compound, space group, theory, remark, result
Mg5Te4Se, P3m1, r²SCAN and r²SCAN+rVV10, signs depend on the cell's orientation, electronic contribution to the electro-optic coefficient r13 -0.69 pm/V; electronic contribution to the electro-optic coefficient r51 -0.67 pm/V; electronic contribution to the electro-optic coefficient r33 1.17 pm/V; electronic contribution to the electro-optic coefficient r22 0.05 pm/V
Ca3Si2O7, Ima2, r2SCAN, signs depend on the cell's orientation, electronic contribution to the electro-optic coefficient r33 -0.24 pm/V; electronic contribution to the electro-optic coefficient r23 0.09 pm/V; electronic contribution to the electro-optic coefficient r42 0.09 pm/V; electronic contribution to the electro-optic coefficient r13 0.08 pm/V; electronic contribution to the electro-optic coefficient r51 0.08 pm/V